DFT results

| Crystal | Symmetry | Case | Functional | Remark | Vacuum work function [eV] |
|---|---|---|---|---|---|
| Lu5Ir2 | C2/c | (001) surface, 10.4 Å film | vdW-DF2 | - | 3.70 |
| RuB2 | Pmmn, #59 | (100) slab, 5.7 Å thick film | GAM | - | 4.93 |
| Zn4Al3 | P63/m, #176 | (0001) slab, 11.5 Å thick film | hybrid DFT (HSE06) | - | 3.94 |
| FeCuO | P4/nmm, #129 | freestanding sheet, 2-layer-thick film | rVV10 | not the ground state | 4.76 |
| La2SbO2 | I4/mmm | (100) surface, 8.0 Å film | DFT (LDA) | doubtful | 3.16 |
| Ta2MoO6 | P42/mnm, #136 | (001) slab, 4.3 Å thick film | DFT (PBEsol) | - | 3.41 |
| Sc3RhAl3Si2 | P-62m, #189 | (10-10) slab, 22.8 Å thick film | r2SCAN+rVV10 | - | 3.52 |
| Sr2Pt3Zn6 | - | film, in (10-10) orientation,, approximately 13 Å thick, indexed in the ordered unit cell, with Au on the outermost Pt sites | DFT (r2SCAN) | - | 3.45 |